Simulation summary

With HSE06 on r²SCAN+rVV10 geometries, we obtain for a 5-layer stack of WSe2 in AbA BaB AcA CbC BcB stacking (sites lettered from the bottom, anions in capitals) (remark: not checked against measurements) a change in average atomic-site electrostatic potential from layer 1 to layer 2 (numbered from the bottom up) of 7.2 mV, a change in average atomic-site electrostatic potential from layer 2 to layer 3 (numbered from the bottom up) of -44.9 mV, a change in average atomic-site electrostatic potential from layer 3 to layer 4 (numbered from the bottom up) of -45.3 mV and a change in average atomic-site electrostatic potential from layer 4 to layer 5 (numbered from the bottom up) of -8.1 mV.

Calculations on a 5-layer stack of MoS2 in AbA BcB AbA BaB AcA stacking (sites lettered from the bottom, anions in capitals) with rev-vdW-DF2 with spin-orbit coupling (remark: not checked against measurements) yield a change in average atomic-site electrostatic potential from layer 1 to layer 2 (numbered from the bottom up) of -51.1 mV, a change in average atomic-site electrostatic potential from layer 2 to layer 3 (numbered from the bottom up) of 59.9 mV, a change in average atomic-site electrostatic potential from layer 3 to layer 4 (numbered from the bottom up) of -0.1 mV and a change in average atomic-site electrostatic potential from layer 4 to layer 5 (numbered from the bottom up) of -69.7 mV.

Calculations on a 5-layer stack of BN in Ab Ca Bc Cb Bc stacking (site letters run upward through the stack, cations lowercase and anions uppercase) with LDA (remark: not checked against measurements) yield a change in average atomic-site electrostatic potential from layer 1 to layer 2 (numbered from the bottom up) of -131.2 mV, a change in average atomic-site electrostatic potential from layer 2 to layer 3 (numbered from the bottom up) of -145.3 mV, a change in average atomic-site electrostatic potential from layer 3 to layer 4 (numbered from the bottom up) of -2.6 mV and a change in average atomic-site electrostatic potential from layer 4 to layer 5 (numbered from the bottom up) of -17.0 mV.

With rev-vdW-DF2 with spin-orbit coupling, we obtain for a 5-layer stack of WS2 in AbA CaC AbA BcB CaC stacking (site letters run upward through the stack, cations lowercase and anions uppercase) (remark: not checked against measurements) a change in average atomic-site electrostatic potential from layer 1 to layer 2 (numbered from the bottom up) of 68.0 mV, a change in average atomic-site electrostatic potential from layer 2 to layer 3 (numbered from the bottom up) of -60.1 mV, a change in average atomic-site electrostatic potential from layer 3 to layer 4 (numbered from the bottom up) of -60.8 mV and a change in average atomic-site electrostatic potential from layer 4 to layer 5 (numbered from the bottom up) of -68.5 mV.